DFT results

Zr2TlN MAX phase by DFT-r2SCAN => crystal density 9.41 g/cm^3, energy relative to competing phases -23 meV atom⁻¹, atomisation energy per atom 5.68 eV/atom, density of states at the Fermi energy 0.43 per eV per atom [experiment: density = 9.6 g/cm³ (M2AX (211 MAX phase), theoretical density from lattice parameters)]